Simulation summary

HfSiO4 (hafnium silicate) (space group #141), complex of the H interstitial and the O vacancy, charge -2, spin 1/2, about C1 symmetry, nucleus: Si with 3 O at 1.70 to 1.72 Å, 2.7 Å from the atom with the most spin / hybrid DFT (HSE06) (remark: the isotropic part lacks core polarization) / principal ²⁹Si hyperfine value (smallest in size) 37.9 MHz / principal ²⁹Si hyperfine value (middle in size) 55.6 MHz / principal ²⁹Si hyperfine value (largest in size) 60.4 MHz
amorphous InGaZnO4, O atom (bonded to 1 Ga and 3 Zn; 3.25 Å from the defect) at interstitial H (charge -1; as a hydroxyl; nearest metals Zn at 2.5 Å, Ga at 2.7 Å, Zn at 2.7 Å, In at 2.8 Å and Zn at 2.8 Å) / DFT (r2SCAN) (remark: such values missed their lab check; a learned potential made the glass; metals trap two of the electrons, and in HSE06 such forms are almost never as stable as charge +1; includes a lasting rearrangement of the glass) / quadrupole coupling C_Q of ¹⁷O 3.42 MHz / field-gradient asymmetry η 0.37
aqueous conversion of [MoOCl2(H2O)3] (distorted octahedral, singlet) to [MoCl2(OH)2(H2O)2] (octahedral, triplet), balanced by liquid water / r2SCAN-D4/SMD//B3LYP-D4 with no outer waters (remark: not checked against measurements) / standard Gibbs energy change at 25 °C -32.8 kJ/mol
amorphous phase of In-Ga-Zn-O with 2:3:1 cation stoichiometry, metal with a share of the trapped electrons at an O vacancy (charge 0) / HSE06 ΔSCF on r2SCAN geometries (remark: not checked against measurements; a learned potential made the glass) / core-level Ga 2p binding-energy shift (relative to its element's mean in the defect-free film, mean over 7 sites where that is Ga) -0.38 eV / core-level Ga 2p binding-energy shift (relative to its element's mean in the defect-free film, lowest of 7 sites where that is Ga) -0.78 eV / core-level Ga 2p binding-energy shift (relative to its element's mean in the defect-free film, highest of 7 sites where that is Ga) -0.03 eV / scatter (1σ) of the core-level Ga 2p binding-energy shift (over 7 sites where that is Ga) 0.29 eV
Pd-site Bi in amorphous Pd78Cu6Si16, mean over sites / PBEsol on r2SCAN geometries (remark: not checked against measurements; a learned potential made the glass; only 2 sites gave a value; sites were chosen for an easy hop of the host's atom) / binding energy to a neighbouring Pd vacancy (positive if they attract) 0.28 eV / barrier to hop into a neighbouring Pd vacancy 0.63 eV
gas-phase dissociative electron attachment e⁻ + MgMe(NH2) → Mg(NH2)⁻ + CH3 / CCSD(T)//ωB97X-D3(BJ) (remark: not checked against measurements) / thermochemical threshold energy at 0 K 1.66 eV
trigonal tellurium (space group #152), As interstitial / r2SCAN+rVV10 with HSE06 band edges (remark: a lower state may be missing; a charge may not be stable; a further charge may be stable; this method missed its lab check) / highest stable charge 3 e
clean (0001) surface of ruthenium, surface Ru atom (bonded to 9 Ru, and to Cl of the adsorbate; level with the adsorbate-free surface's top heavy atom; one of 3 alike) beside reacted ClF3 (split into Cl (on Ru) and 3 × F (on Ru)), coverage 0.99 per nm² / RPBE ΔSCF on r2SCAN+rVV10 geometries (remark: its lab check passed, but had no case like this; other products may be lower) / core-level Ru 3d5/2 binding energy (from the Fermi level, calibrated to one measured line) 279.75 eV / core-level Ru 3d5/2 binding-energy shift (relative to the substrate's own line) -0.24 eV
a-Si3N4 surface bearing 4.3 NH2 groups and 4.3 NH groups per nm², reaction N-H* + Hf(NMe2)4 → N-Hf(NMe2)3* + HNMe2 (Hf(NMe2)4 = tetrakis(dimethylamido)hafnium) at a full inhibitor layer of HCOOH (bound by HCOOH + NH2* → CHO2* + NH3; 4.3 per nm²), less one molecule per cell,, 1.16 nm² cell / HSE06-D3(BJ)//r2SCAN+rVV10 (remark: not checked against measurements; an unconfirmed saddle; its edge-sharing tetrahedra may be unusually reactive; one patch of a glass that a learned potential made; the slab has a lower form) / transition-state energy (relative to the separated reactants) -0.34 eV / activation barrier (from the adsorbed state) 0.78 eV / shift of the transition-state energy by the inhibitor (inhibited less uninhibited surface, each at its best site) 0.59 eV
polar orthorhombic (Pca2_1) Hf0.5Zr0.5O2, Al on 6.25% of cation sites, Ga on 6.25% of cation sites, compensating O vacancies on 3.12% of O sites, stress-free, one quasi-random Hf14Zr14Al2Ga2O62 cell, single domain, axis 1 the long one and 3 along the polarization as counted from fluorite / r2SCAN+rVV10 (remark: not checked against measurements; the polar phase is strongly distorted) / piezoelectric constant d33 -2.3 pm/V / piezoelectric constant d31 -2.5 pm/V / piezoelectric constant d32 -2.3 pm/V / piezoelectric constant d15 -2.9 pm/V / piezoelectric constant d24 10.7 pm/V / piezoelectric constant d33,f of a clamped film (along c) -3.76 pm/V
CrB-type yttrium monosilicide / DFT (r2SCAN) (remark: not checked against measurements) / product ρλ of resistivity and mean free path (constant mean free path, along a) 58.8 ×10⁻¹⁶ Ω m² / product ρλ of resistivity and mean free path (constant mean free path, along b) 33.3 ×10⁻¹⁶ Ω m² / product ρλ of resistivity and mean free path (constant mean free path, along c) 8.20 ×10⁻¹⁶ Ω m² / product ρλ of resistivity and mean free path (constant mean free path, averaged over directions) 17.8 ×10⁻¹⁶ Ω m²
gaseous NO2⁻, singlet, anion of: nitrogen dioxide / ωB97X-D3(BJ) / harmonic wavenumber (mode 1 of 3 in ascending order) 820 cm-1 / harmonic wavenumber (mode 2 of 3 in ascending order) 1370 cm-1 / harmonic wavenumber (mode 3 of 3 in ascending order) 1398 cm-1
the reactant complex of the gas-phase reaction MoOF4 + SiH(NH2)3 → MoH(O)F3 + SiF(NH2)3, singlet; second reactant: a molecular model of a hydride on nitride; surface modeled: silicon nitride / ωB97M-V//ωB97X-D3(BJ) (remark: not checked against measurements) / enthalpy at 298 K relative to the separated reactants -92.0 kJ/mol
scandium- and phosphorus-doped TiO2 anatase (1 Sc and 1 P in place of titanium in 8 formula units), lowest arrangement found, stress-free / DFT-PBEsol (remark: the same calculation in r2SCAN+rVV10 missed its lab check; these methods wrongly put other TiO2 phases below rutile) / energy relative to the rutile phase -77.0 meV per formula unit
the gas-phase abstraction Ru(EtCp)(dmpd) + CH3 → Ru(cyclo[C(CH2CH2)CHCHCHCH])(dmpd) + CH4, dmpd: 2,4-dimethylpentadienyl / PW6B95-D3(BJ)//ωB97X-D3(BJ) (remark: the same calculation in ωB97M-V missed its lab check on transition metals' reaction enthalpies) / reaction enthalpy at 298 K 26.7 kJ/mol
SiHN(C(CH3)(NCH(CH3)2))(CH(CH3)2)* → SiN(C(CH3)(NCH(CH3)2))(CH(CH3)2)* + H* on the Co/Si-terminated CoSi2(110) surface / r2SCAN+rVV10//rev-vdW-DF2 (remark: the same calculation in rev-vdW-DF2 missed its lab check; the saddle has no imaginary mode on a rigid slab; the surface itself rearranges) / activation barrier from the adsorbed reactant 0.83 eV
N2H4 on Si0.5Ge0.5(100) with mixed Si–Ge dimers, OH on the Si end and H on the Ge end, on alternate sides of the row, coverage 0.82 per nm², intact / r2SCAN+rVV10 (remark: one random arrangement of the alloy) / net Bader charge on the adsorbate 0.06 e / vacuum level shift on adsorption 0.23 eV
CH3CH(CH3)NC(CH3)NC(CH3)CH3* → CH3CH(CH3)NC(CH3)NC(CH2)CH3* + H* on Co/Si-terminated CoSi(100) / harmonic transition-state theory on optB88-vdW//rev-vdW-DF2 (remark: the same calculation in rev-vdW-DF2 missed its lab check on barriers) / log10 of the forward rate constant in s⁻¹ (200 °C) 9.9 / log10 of the forward rate constant in s⁻¹ (300 °C) 10.5 / log10 of the forward rate constant in s⁻¹ (400 °C) 10.9 / log10 of the backward rate constant in s⁻¹ (300 °C, per site at unit coverages) 7.1 / log10 of the reaction probability per collision from the gas (300 °C) 0.0
MoSi2 (molybdenum disilicide) (space group #139), free-standing (001) nanofilm (thickness 0.78 nm), 6 atomic layers, both faces Si-terminated and cut 1.29 Å above the next Mo layer, with 9.7 Cl atoms/nm² adsorbed in an ordered layer on the top face, 300 K, current along [110] / PBEsol on rescaled r2SCAN geometries (remark: not checked against measurements; the adsorbed atoms are so close that they probably repel and overlap) / ballistic conductance per width 6.28 G₀/nm / ballistic conductance per cross-sectional area 0.624 ×10¹⁵ S/m² / ratio to the bulk's ballistic conductance per area 5.13 / ratio to the bulk's conductivity (at the same constant relaxation time) 3.17
Ta (space group Im-3m), in shear on (112) along [-1-11], other stresses relaxed / DFT (r2SCAN) (remark: past the first instability in r2SCAN) / true shear stress (at 17.5% shear strain) 6.15 GPa / true shear stress (at 19.1% shear strain) 6.19 GPa / true shear stress (at 21% shear strain) 6.13 GPa / true shear stress (at 24.5% shear strain) 5.52 GPa
α-cristobalite SiO2(101) surface with 4.9 single silanol groups per nm², Cl atom (in C2H6ClSi; bonded to Si; accepting 2 H bonds from O) of the adsorbed product of the step O-H* + SiMe3Cl → O-SiMe2Cl* + CH4, coverage 0.61 per nm² / HSE06 ΔSCF on r2SCAN+rVV10 geometries (remark: not checked against measurements; the product may have lower forms) / core-level Cl 2p3/2 binding-energy shift (relative to Cl bonded to Si in gaseous SiMe3Cl) 0.58 eV
amorphous Ga-Zn-O with Ga:Zn = 1:2, Zn atom (bonded to 4 O; 3.08 Å from the defect) at interstitial H (charge +1; as a hydroxyl; nearest metals Ga at 2.4 Å, Zn at 2.5 Å, Zn at 2.6 Å, Ga at 2.8 Å and Zn at 3.1 Å) / LAK on r2SCAN geometries (remark: such values missed their lab check; a learned potential made the glass) / quadrupole coupling C_Q of ⁶⁷Zn -18.5 MHz
gaseous ZnEt2(NH3), name: amminediethylzinc / ωB97X-D3(BJ) / Zn-C distance (center to ligand) 1.985 Å / Zn-N distance 2.323 Å / C-Zn-C angle 157 degrees / C-Zn-N angle 102 degrees
perovskite SrTiO3 with 1 Ga_Ti and 1 Ta_Ti substitutions in 4 formula units, lowest arrangement found, stress-free, space group P4 / r2SCAN+rVV10 (remark: not checked against measurements) / share of O in the valence band edge 0.97 / share of Ti in the conduction band edge 0.67 / share of Ta in the conduction band edge 0.29
the reaction AlH(N(CH3)3)* → Al(N(CH3)3)* + H* on Co(0001) / optB88-vdW//rev-vdW-DF2 (remark: this method puts whole depositions too far uphill) / reaction energy (each species adsorbed separately) -0.17 eV
an O vacancy with added H near the interface of nitrided SiO2 on the polar faces of 4H-SiC, 0.9 Å into the amorphous SiO2 from interface 1, the Si face, (0001), of 4H-SiC against nitrided SiO2 / hybrid DFT (HSE06) (remark: one site in one model) / net spin moment (charge state -1) 0.00 μB / length of the H atom's shortest bond, to Si (charge state -1) 1.465 Å / intrinsic atomic orbital (IAO) charge of the H atom (charge state -1) -0.19 e
peroxo species hosting self-trapped holes (charge state +2) in amorphous In-Ga-Zn-O (cation composition 4:2:3), on atoms within a few Å of an O site at the top of the valence band, originally bonded to In at 2.10 Å, In at 2.11 Å, In at 2.17 Å, Zn at 2.34 Å, Fermi level at the conduction band minimum, against the perfect film / HISS (remark: a learned potential made the glass; not checked against measurements, and a related check on crystals missed; one site in one model) / formation energy (charge +2) 3.99 eV
amorphous phase of In-Ga-Zn-O with 1:4:1 cation stoichiometry, O atom (bonded to 1 In and 2 Ga; 3.38 Å from the defect) at interstitial H (charge -1; as H on metal; nearest metals Ga at 1.6 Å, Ga at 2.2 Å, Ga at 3.2 Å, Ga at 3.3 Å and In at 3.4 Å) / DFT (r2SCAN) (remark: such values missed their lab check; a learned potential made the glass; usually not the lowest form at this charge; includes a lasting rearrangement of the glass) / quadrupole coupling C_Q of ¹⁷O 5.48 MHz / field-gradient asymmetry η 0.79
a free-standing (001) film of 5 cation layers cut from non-polar orthorhombic (Pbcn) HfO2, indexed on a 4.9 × 5.7 × 5.2 Å cell, bare / r2SCAN on r2SCAN+rVV10 geometries (remark: not checked against measurements) / surface energy (mean of both faces) 1.80 J/m2 / energy relative to the bulk monoclinic (P21/c) phase 722.6 meV per cation / energy of the crystal that it was cut from relative to the bulk monoclinic (P21/c) phase 92.7 meV per cation / magnitude of the difference between its faces' vacuum levels 0.00 eV
4H-silicon carbide, complex of P substituting for Si and antisite C on the Si sublattice, 4H polytype, charge +1, C1 symmetry, local vibrational mode: the 3rd highest of 7, mostly of atoms other than the defect's C and P, in a phonon gap / PBEsol at r2SCAN's lattice (remark: its lab check passed, but had no case like this) / harmonic wavenumber 699 cm-1
protonolysis channel of the gas-phase NbCl5 + CH3CH(CH3)OH reaction leading to Nb(CH3CH(CH3)O)Cl4 + HCl / transition-state theory with Eckart tunneling on PW6B95-D3(BJ)//ωB97X-D3(BJ) (remark: the same calculation in ωB97M-V missed its lab check on rates; overstated, as the saddle lies below the reactants) / log10 of the rate constant in cm³ molecule⁻¹ s⁻¹ (100 °C, high-pressure limit) -14.4 / log10 of the rate constant in cm³ molecule⁻¹ s⁻¹ (200 °C, high-pressure limit) -14.5 / log10 of the rate constant in cm³ molecule⁻¹ s⁻¹ (300 °C, high-pressure limit) -14.6 / log10 of the rate constant in cm³ molecule⁻¹ s⁻¹ (400 °C, high-pressure limit) -14.7
second intermediate in the aqueous cleavage of the Si-Si bond of Si(OSiH3)(SiH3)2-SiH3 (a cluster model of silicon under its native oxide) by OH⁻, 3 further explicit waters, etchant at 1 mol/L, associative path; at this point: with the bond broken and a new group on the center / B3LYP-D4/C-PCM / Si-Si distance (bond to the leaving group) 3.940 Å